{"formula": "BaGe3", "sg": "P6_3/mmc", "case": "cell and coordinates from the r²SCAN meta-GGA", "xc": "HSE06 + Boltzmann transport with a constant mean free path", "remark": "the same calculation in r2SCAN missed its lab check; so anisotropic that a polycrystal's value can lie far from the mean", "ordinary low-field Hall coefficient R_H for B ∥ a at 295 K (negative for electrons) [×10⁻¹⁰ m³/C]": -2.09, "R_H (ordinary, B → 0, B ∥ c, T = 295 K, negative if electron-like) [×10⁻¹⁰ m³/C]": -26.7, "directionally averaged low-field Hall coefficient R_0 at T = 295 K [×10⁻¹⁰ m³/C]": -10.3}
{"formula": "SnRhZr", "sg": "P-62m", "case": "cell and coordinates from the r²SCAN meta-GGA", "xc": "LAK + Boltzmann transport with a constant relaxation time", "remark": "the same calculation in r2SCAN missed its lab check on Hall coefficients for a constant mean free path; so anisotropic that a polycrystal's value can lie far from the mean; numerically unsure, as it hardly conducts in one direction", "ordinary low-field Hall coefficient R_H for B ∥ a at 295 K (negative for electrons) [×10⁻¹⁰ m³/C]": 12.0, "R_H (ordinary, B → 0, B ∥ c, T = 295 K, negative if electron-like) [×10⁻¹⁰ m³/C]": 20.8, "directionally averaged low-field Hall coefficient R_0 at T = 295 K [×10⁻¹⁰ m³/C]": 15.0}
{"formula": "Bi2Hf", "sg": "Pnnm", "case": "structure optimized with r2SCAN, axes chosen so that b > a > c", "xc": "HSE06 + Boltzmann transport with a constant mean free path", "remark": "the same calculation in r2SCAN missed its lab check; without dispersion, so weakly bound layers or chains may lie too far apart; the mean Hall coefficient's sign depends on the scattering that is assumed; so anisotropic that a polycrystal's value can lie far from the mean", "ordinary low-field Hall coefficient R_H for B ∥ a at 295 K (negative for electrons) [×10⁻¹⁰ m³/C]": 38.1, "ordinary Hall effect (OHE) coefficient in a weak b-axis magnetic field at 295 K (negative for electrons) [×10⁻¹⁰ m³/C]": 31.0, "R_H (ordinary, B → 0, B ∥ c, T = 295 K, negative if electron-like) [×10⁻¹⁰ m³/C]": 3.67, "directionally averaged low-field Hall coefficient R_0 at T = 295 K [×10⁻¹⁰ m³/C]": 24.2}
{"formula": "ZrAu3", "sg": "Pmmn", "case": "r2SCAN structure, axes a < c < b", "xc": "LAK + Boltzmann transport with a constant relaxation time", "remark": "the same calculation in r2SCAN missed its lab check on Hall coefficients for a constant mean free path; the mean Hall coefficient's sign depends on the scattering that is assumed; so anisotropic that a polycrystal's value can lie far from the mean", "ordinary low-field Hall coefficient R_H for B ∥ a at 295 K (negative for electrons) [×10⁻¹⁰ m³/C]": -3.36, "ordinary Hall effect (OHE) coefficient in a weak b-axis magnetic field at 295 K (negative for electrons) [×10⁻¹⁰ m³/C]": -1.24, "R_H (ordinary, B → 0, B ∥ c, T = 295 K, negative if electron-like) [×10⁻¹⁰ m³/C]": -0.636, "directionally averaged low-field Hall coefficient R_0 at T = 295 K [×10⁻¹⁰ m³/C]": -1.74}
{"formula": "InHf2C MAX phase", "case": "cell and coordinates from the r²SCAN meta-GGA", "xc": "LAK + Boltzmann transport with a constant relaxation time", "remark": "the same calculation in r2SCAN missed its lab check on Hall coefficients for a constant mean free path; the mean Hall coefficient's sign depends on the scattering that is assumed; so anisotropic that a polycrystal's value can lie far from the mean", "ordinary low-field Hall coefficient R_H for B ∥ a at 295 K (negative for electrons) [×10⁻¹⁰ m³/C]": -5.45, "R_H (ordinary, B → 0, B ∥ c, T = 295 K, negative if electron-like) [×10⁻¹⁰ m³/C]": 1.64, "directionally averaged low-field Hall coefficient R_0 at T = 295 K [×10⁻¹⁰ m³/C]": -3.09}
{"formula": "Rh2YSi2", "sg": "I4/mmm", "case": "cell and coordinates from the r²SCAN meta-GGA", "xc": "HSE06 + Boltzmann transport with a constant relaxation time", "remark": "the same calculation in r2SCAN missed its lab check on Hall coefficients for a constant mean free path", "ordinary low-field Hall coefficient R_H for B ∥ a at 295 K (negative for electrons) [×10⁻¹⁰ m³/C]": 6.67, "R_H (ordinary, B → 0, B ∥ c, T = 295 K, negative if electron-like) [×10⁻¹⁰ m³/C]": 6.21, "directionally averaged low-field Hall coefficient R_0 at T = 295 K [×10⁻¹⁰ m³/C]": 6.51}
{"formula": "AuPb2", "sg": "I4/mcm", "case": "r2SCAN structure", "xc": "LAK + Boltzmann transport with a constant mean free path", "remark": "the same calculation in r2SCAN missed its lab check", "ordinary low-field Hall coefficient R_H for B ∥ a at 295 K (negative for electrons) [×10⁻¹⁰ m³/C]": -2.59, "R_H (ordinary, B → 0, B ∥ c, T = 295 K, negative if electron-like) [×10⁻¹⁰ m³/C]": 1.17, "directionally averaged low-field Hall coefficient R_0 at T = 295 K [×10⁻¹⁰ m³/C]": -1.34}
{"formula": "ThCr2Si2-type Co2SrSi2", "case": "cell and coordinates from the r²SCAN meta-GGA", "xc": "LAK + Boltzmann transport with a constant mean free path", "remark": "the same calculation in r2SCAN missed its lab check; the mean Hall coefficient's sign depends on the scattering that is assumed", "ordinary low-field Hall coefficient R_H for B ∥ a at 295 K (negative for electrons) [×10⁻¹⁰ m³/C]": 3.68, "R_H (ordinary, B → 0, B ∥ c, T = 295 K, negative if electron-like) [×10⁻¹⁰ m³/C]": -4.86, "directionally averaged low-field Hall coefficient R_0 at T = 295 K [×10⁻¹⁰ m³/C]": 0.835}